formula & symmetry & case & theory & remark & result \\
\hline
SnF4 surface with (001) orientation & - & top Sn atom (originally bonded to 6 F) carrying 3 Br (the surface has 3 F fewer), periodic surface cell, 1.65 nm² in area & r²SCAN+rVV10 & a state may be metastable & Bader charge of the Sn atom 2.31 e; total Bader charge of the ligands -1.19 e; outward displacement of the Sn atom 0.83 Å; length of the Sn atom's shortest bond to the surface 2.06 Å; number of the Sn atom's remaining bonds to the surface 2 \\
4H-silicon carbide & #186 & scandium–oxygen complex (Sc_Si–O_i), 4H, +1 charge state, spin-1, quasi-cubic (k) Si site, C1 point symmetry & hybrid DFT (HSE06) & the ground state is unsure & net spin on all the C atoms 1.68 electrons; net spin on all the O atoms 0.09 electrons; net spin on all the Sc atoms 0.15 electrons; net spin on all the Si atoms 0.08 electrons \\
amorphous In2O3 & - & O atom (bonded to 4 In; 3.43 Å from the defect) at interstitial H (charge +1; as a hydroxyl; nearest metals In at 2.5 Å, In at 2.6 Å, In at 2.6 Å, In at 3.0 Å and In at 3.4 Å) & DFT (r2SCAN) & such values missed their lab check; a learned potential made the glass & quadrupole coupling C_Q of ¹⁷O 1.17 MHz; field-gradient asymmetry η 0.64 \\
protolytic elimination of HCl from TiCl4 + CH3SH to form Ti(CH3S)Cl3 in the gas phase & - & - & ωB97M-V//ωB97X-D3(BJ) & this method missed its lab check on transition metals' reaction enthalpies & reaction enthalpy at 298 K 44.3 kJ/mol; Gibbs energy of reaction at 100 °C and 1 bar 43.9 kJ/mol; Gibbs energy of reaction at 200 °C and 1 bar 44.3 kJ/mol; Gibbs energy of reaction at 300 °C and 1 bar 44.7 kJ/mol; Gibbs energy of reaction at 400 °C and 1 bar 45.1 kJ/mol \\
freestanding ZrO2 membrane with (101) faces and 6 cation layers, derived from the tetragonal P42/nmc polymorph & - & indexed on a 3.6 × 3.6 × 5.2 Å cell, with 2 H2O taken up on each face, doped with 1 Ge for Zr per 45 Å² cell, dopants in the second cation layer & LDA on r²SCAN+rVV10 geometries & the same calculation in r2SCAN+rVV10 missed its lab check & segregation energy from the film's middle (negative if favorable) -0.693 eV per Ge \\
a-In–Ga–Zn–O with cation ratio In:Ga:Zn = 2:3:1 & - & In atom (bonded to 6 O; 3.71 Å from the defect) at interstitial H (charge -1; as H on metal; nearest metals Ga at 1.7 Å, In at 1.9 Å, Ga at 2.8 Å, Ga at 3.0 Å and Ga at 3.0 Å) & HSE06 on r²SCAN geometries & such values missed their lab check, which had only other elements; a learned potential made the glass; usually not the lowest form at this charge & quadrupole coupling C_Q of ¹¹⁵In -178 MHz \\
slab model of the orthorhombic Pca21 Hf0.5Zr0.5O2 (001) surface (free-standing, 6 cation layers) & - & polarization along c, alternating Hf and Zr planes, 1×2 surface cell, 2 × (OH⁻ on +P, H⁺ on −P), 2 Sc on Hf sites and 1 O vacancy per 53 Å² cell, dopants in the surface cation layer on the +P side & one-shot HSE06 on r²SCAN+rVV10 orbitals and geometries & not checked against measurements; includes a lasting rearrangement of the host; sensitive to the arrangement of H; the k-mesh can miss a band edge & ionisation energy (polarization's positive face) 7.70 eV; ionisation energy (polarization's negative face) 6.39 eV; electron affinity (polarization's positive face) 2.62 eV; electron affinity (polarization's negative face) 1.32 eV; calculated band gap (counting any surface states) 5.1 eV \\
interstitial O near the interface of amorphous Al2O3 on amorphous In3GaZn2O8 & - & 1.4 Å into the amorphous Al2O3 from interface 2, bonded to 1 Al + 2 O at charge +2, bonded to 3 Al + 1 In at charge -2 & DFT (r2SCAN) & one site in one model; the glass itself may hold the carrier; includes a wider rearrangement of the stack; the same calculation in HSE06 missed its lab check & transition level above valence band of amorphous In3GaZn2O8 (0/-2) 0.55 eV \\
a-In–Ga–Zn–O with cation ratio In:Ga:Zn = 4:1:1 & - & In atom (with a share of the trapped electrons; neighbours O at 2.13, 2.21, 2.28 and 2.31 Å; nearest metal Ga at 2.60 Å; 1.92 Å from the defect) at an O vacancy with one H 3.2 Å away (charge -1; as H on metal; the missing O was bonded to 2 In, 1 Ga and 1 Zn; the metals nearest to the vacant site are Ga at 1.5 Å, In at 1.9 Å, In at 2.1 Å, Ga at 3.7 Å and In at 3.8 Å) & HSE06 ΔSCF on r²SCAN geometries & not checked against measurements; a learned potential made the glass; it may ionize in a larger cell; metals trap two of the electrons, and in HSE06 such forms are almost never as stable as charge +1; includes a lasting rearrangement of the glass; without the cell's charged background, about 0.2 eV higher per unit of positive charge & core-level In 3d binding-energy shift (relative to its element's mean in the defect-free film) -0.21 eV \\
SrF2 & Fm-3m & fluorite-type structure, in shear on (111) along [11-2], other stresses relaxed & DFT (r2SCAN) & not checked against measurements; in r2SCAN an instability sets in before the peak & engineering shear strain at the peak stress 31.5 % \\
hexagonal gallium(III) nitride & - & manganese–oxygen complex (Mn_Ga–O_N), charge 0, spin 5/2, about Cs symmetry, nucleus: Ga with 4 N at 1.91 to 1.96 Å, 3.16 Å from the atom with the most spin, mean of 2 alike & PBEsol on HSE06 geometries & the isotropic part lacks core polarization & isotropic ⁶⁹Ga hyperfine coupling a 9.86 MHz; axial ⁶⁹Ga hyperfine coupling b (A∥ = a + 2b) 0.67 MHz \\
reaction Ti(CH3)Cl3(g) + 2 SiH3N(CH3)2(g) → TiSi2(s) + 2 CH3NCH2(g) + 2 H2(g) + CH4(g) + 3 HCl(g) & - & - & r²SCAN+rVV10//rev-vdW-DF2 & this method missed its lab check, putting depositions too far uphill & electronic reaction energy 4.39 eV; reaction free energy with each gas at 1 bar (200 °C) 1.22 eV; reaction free energy with each gas at 1 bar (300 °C) 0.63 eV; reaction free energy with each gas at 1 bar (400 °C) 0.05 eV \\
a-InGaZnO4 (6.9 OH/nm²) & - & band of the antisymmetric C-H stretch of CH3 bonded to Si (the higher in wavenumber of 2 such; 3 modes per cell) at the reacting site after the step O-H* + O-SiMe2(NMe2)* → (O)2SiMe2* + HNMe2 (earlier: SiMe2(NMe2)2 binds at O-H and loses NMe2 as HNMe2), computational cell 1.2 nm² in area & rev-vdW-DF2 & not checked against measurements; one small patch, and a learned potential made the glass; the product may have lower forms & infrared intensity (per cell, field normal to the surface) 1.3 km/mol \\
cubic yttria & - & yttrium-site titanium (Ti_Y), Y site in a shell of 6 O, mean radius 2.28 Å, charge states +1 and 0 with net moments of 0 μB and 1 μB respectively & hybrid DFT (HSE06) & such values missed their lab check & relaxation energy (charge +1, from the geometry of charge 0) 1.25 eV; Huang Rhys factor (charge +1, from the geometry of charge 0) 20; effective phonon energy (charge +1, along the +1/0 configuration coordinate) 58 meV; relaxation energy (charge 0, from the geometry of charge +1) 1.26 eV; Huang Rhys factor (charge 0, from the geometry of charge +1) 22; effective phonon energy (charge 0, along the +1/0 configuration coordinate) 54 meV \\
amorphous Ga-Zn oxide (Ga:Zn = 1:1) & - & O atom (neighbours Ga at 1.81 Å (which has 4 O), Zn at 1.87 Å (4 O), Zn at 2.07 Å (5 O); 2.63 Å from the defect) at an O vacancy (charge +2; the missing O was bonded to 2 Ga and 2 Zn; nearest metals Ga at 2.2 Å, Zn at 2.4 Å, Zn at 2.5 Å, Ga at 2.6 Å and Ga at 3.2 Å) & LAK on r²SCAN geometries & such values missed their lab check; a learned potential made the glass & quadrupole coupling C_Q of ¹⁷O 4.40 MHz; field-gradient asymmetry η 0.31 \\
oxygen-vacancy–fluorine complex near the interface of Al2O3-capped cation-terminated In0.5Ga0.5As(001) & - & 0.1 Å into In0.5Ga0.5As from interface 1 (cation-terminated top (001) face of In0.5Ga0.5As, in contact with Al2O3) & HISS & one site in one model; includes a wider rearrangement of the stack; not checked against measurements & binding energy (positive if bound) relative to a free F atom (charge +1 before and after) 5.48 eV; binding energy (positive if bound) relative to a free F atom (charge 0 before and after) 3.78 eV; binding energy (positive if bound) relative to a free F atom (charge -1 before and after) 5.94 eV; binding energy (positive if bound) relative to a free F atom (Fermi level at the VBM of In0.5Ga0.5As) 5.21 eV; binding energy (positive if bound) relative to a free F atom (Fermi level at mid-gap of In0.5Ga0.5As) 4.79 eV; binding energy (positive if bound) relative to a free F atom (Fermi level at the CBM of In0.5Ga0.5As) 4.37 eV \\
wurtzite-phase Al0.67Sc0.33N (0001) layer between two grounded Ir-terminated IrAl (001) contacts & - & 8 cation planes thick, ordered alloy with zigzag chains of the rarer cation, CsCl-type IrAl strained to fit the film, abrupt single-domain model, polarized from bottom to top, with one N moved from the film's outermost layer into the electrode at the top interface, one per 83 Å², neutral cell, planes counted from the interface that the polarization points away from & r²SCAN+rVV10 & not checked against measurements; the electrode is strained by up to 5.7% & out-of-plane polar cation-anion offset in cation plane 1 0.43 Å; out-of-plane polar cation-anion offset in cation plane 2 0.49 Å; out-of-plane polar cation-anion offset in cation plane 3 0.49 Å; out-of-plane polar cation-anion offset in cation plane 4 0.49 Å; out-of-plane polar cation-anion offset in cation plane 5 0.48 Å; out-of-plane polar cation-anion offset in cation plane 6 0.49 Å \\
product complex of the gas-phase protolysis MoCp2Cl2 + HI → MoCp2ClI + HCl & - & total electron spin 0 & PW6B95-D3(BJ)//ωB97X-D3(BJ) & not checked against measurements & enthalpy at 298 K relative to the separated reactants -62.8 kJ/mol \\
periclase (magnesia) & - & magnesium-site boron (B_Mg), relaxed off-site B configuration, -1 charge state & PBEsol (partly with r²SCAN force constants) + T-matrix & not checked against measurements; the defect's scattering is probably a little low; a charged defect's resonance can depend on the cell's size & lowest resonant phonon-scattering frequency (sharp or broad, from the scattering phase shifts) 4.8 THz \\
IrO2 & P42/mnm & dissolved K, rich limits set by the pure elements or spontaneous vacancies, ignoring other compounds & DFT (r2SCAN) & this method missed its lab check; this route is in doubt & equilibrium activation energy of diffusion by Ir vacancies, from its most stable site (Ir-rich) 8.02 eV; equilibrium activation energy of diffusion by Ir vacancies, from its most stable site (O-rich) 5.16 eV \\
SiH3CH3 adsorbate on tetragonal WSi2(112) (Si termination) precovered with CO at 9.6 nm⁻² & - & slab area 1.24 × 10⁻¹⁴ cm² per cell & rev-vdW-DF2 & this method missed its lab check on clean surfaces; the surface itself rearranges; the layer rearranges into a lower form than its reference; the layer has a lower arrangement that the search missed; the search may have missed a lower arrangement of the layer; may include a further rebuilding of the surface; the layer is metastable & adsorption energy (negative if bound) -0.38 eV; change in adsorption energy from the clean surface (positive if weaker) -0.07 eV \\
bare r-TiO2(110) (rutile phase) & - & C atom (in CH3O; bonded to 3 H and O) of the adsorbed product of the step MeOH → OMe* + H* (MeOH dissociates at a bond to H), areal coverage of 0.87 per square nanometer & PBEsol ΔSCF on r²SCAN+rVV10 geometries & the product may have lower forms & core-level C 1s binding energy (from the vacuum level of the adsorbate-free surface, calibrated to one measured line) 291.84 eV \\
amorphous In-Ga-Zn oxide (In:Ga:Zn = 1:1:2) & - & O atom (neighbours Zn at 1.87 Å (which has 4 O), Zn at 1.90 Å (4 O), In at 2.09 Å (5 O)), defect-free, quenched sample 8, 1 eV broadening, energy scale calibrated to ZnO's measured peak & LAK with a full core hole on r²SCAN geometries & such values missed their lab check; a learned potential made the glass & onset of the O K-edge absorption (where the cross-section reaches 0.25 Mb) 531.67 eV; centroid of the O K-edge absorption (over 528 to 548 eV) 538.27 eV; peak energy of the O K-edge absorption (1st of 5 peaks) 533.1 eV; peak energy of the O K-edge absorption (2nd of 5 peaks) 536.7 eV; peak energy of the O K-edge absorption (3rd of 5 peaks) 538.5 eV; peak energy of the O K-edge absorption (4th of 5 peaks) 541.7 eV \\
In-Zn-O in the amorphous phase (In:Zn at. ratio 2:1) & - & Zn atom (neighbours O at 1.94, 1.95 and 2.01 Å; H at 1.66 Å; nearest metal In at 2.94 Å; 1.66 Å from the defect) at an O vacancy with one H 4.4 Å away (charge -1; as H on metal; the missing O was bonded to 2 In and 2 Zn; the metals nearest to the vacant site are In at 1.8 Å, In at 2.0 Å, Zn at 2.2 Å, Zn at 3.2 Å and In at 3.5 Å) & r²SCAN ΔSCF & not checked against measurements; a learned potential made the glass; the structure isn't a minimum in HSE06; it may ionize in a larger cell; metals trap two of the electrons, and in HSE06 such forms are almost never as stable as charge +1; without the cell's charged background, about 0.2 eV higher per unit of positive charge & core-level Zn 2p binding-energy shift (relative to its element's mean in the defect-free film) 0.00 eV \\